According to r2SCAN+rVV10, TaMoC2 (R-3m) has a volume of 10.7 Å³/atom.